Calculated properties

At the r2SCAN+rVV10 level, LiBeSb in P6<sub>3</sub>mc shows a heat of formation of -0.33 eV atom⁻¹. At the r2SCAN meta-GGA level, CsTi<sub>4</sub>Ge<sub>2</sub>Si<sub>2</sub>Te<sub>4</sub> in C222 shows a modulus of rigidity of 28 GPa and an elastic modulus of 69 GPa. At the r2SCAN meta-GGA level, a (302) slab of MgAl<sub>2</sub>Ti<sub>3</sub>O<sub>10</sub> in Amm2 shows a surface energy σ of 1.15 J m⁻². According to r2SCAN with the coupling to phonons, TcRu<sub>5</sub>B<sub>12</sub> in P-62m (spin-orbit: if heavy) has a Sommerfeld constant from r2SCAN with any spin-orbit coupling correction included of 14.19 mJ/(mol K²). At the Boltzmann equation in PET-MAD, on a structure that the potential relaxed and DFT didn't level, HfO in P-62m (temperature: 300) (remark: without scattering by electrons) shows a κ<sub>ph</sub>,b (300 K, MLIP + BTE) of 39.22 W m-1 K-1 and a lattice thermal conductivity along the c axis at 300 K (BTE, MLIP) of 50.03 W m-1 K-1. According to r2SCAN+rVV10, a (110) slab of ordered CdTe<sub>0.5</sub>Se<sub>0.5</sub> in I-42d has an ionization energy of 5.75 eV. According to r2SCAN meta-GGA, CaO<sub>2</sub> in Pa-3 has a mean atomic volume of 13.2 Å3/atom. At the r2SCAN+U with the gap of HSE06, with independent particles level, Ag<sub>2</sub>CuO<sub>4</sub> in P2<sub>1</sub>/c (gap: HSE06) shows a thickness giving an optical density (OD) of 3 at a wavelength of 193 nm of 116 nm, a film refractive index at 193 nm of 1.24 and an extinction coefficient k of the film at 193 nm of 0.94. According to AMSET without the carriers' screening of phonons (r2SCAN's bands fitted to HSE06's, with spin-orbit coupling), Hf2ZrN4 in Cmcm has a fraction of electron scattering due to polar phonons in the pure crystal at 300 K of 95 %, a best-to-worst-axis S²σ ratio at 300 K from AMSET, at the electron concentration that maximizes the best-axis S²σ of 2.1, an n-type PF_max at 300 K (AMSET, best axis) of 9.9 μW/(cm K²), an electron conductivity σ<sub>n</sub> at 300 K (10¹⁹ electrons/cm³, AMSET) of 171 S/cm and an electron drift mobility μ computed using AMSET at a carrier density of 10¹⁹ cm⁻³ and 300 K of 107 cm2/V·s. At the r2SCAN meta-GGA level, IrTe<sub>2</sub> in P-1 shows a width of the energy window where the principal components of Re ε differ in sign of 0.08 eV, a metric chroma (C*) of 1, a L* value of 76, an a* (CIE 1976 L*a*b*) of 1, a yellowness (b*) of -1 and a smallest principal value of ħω_p of 2.08 eV. According to r2SCAN meta-GGA, Ni3ZnGa2 in P-3m1 has a heat of formation of -0.35 eV atom⁻¹. At the HSE06 hybrid DFT level, ordered Na<sub>4</sub>In<sub>0.5</sub>Ga<sub>8.5</sub>N<sub>21</sub> in Pm shows a calculated band gap E<sub>g</sub> of 2.81 eV. According to r2SCAN+rVV10, KHgSb in P63/mmc has a theoretical density of 5.99 g/cm³, a formation energy with respect to competing phases of -53 meV atom⁻¹, a cohesion energy of 1.93 eV atom⁻¹ and a density of states at the Fermi energy of 0.03 per eV per atom. At the r2SCAN meta-GGA level, a (001) slab of Sn<sub>3</sub>W<sub>2</sub>O<sub>9</sub> in P-1 shows an ionization energy of 7.20 eV. At the phonons alone in r2SCAN, at 300 K level, hexagonal PdTe shows an electron λ<sub>mfp</sub> (300 K, r2SCAN) of 4.4 nm. At the HSE06 hybrid DFT level, Li<sub>6</sub>C<sub>3</sub>Br<sub>2</sub> in I4/mmm shows a heat of formation of -0.57 eV atom⁻¹.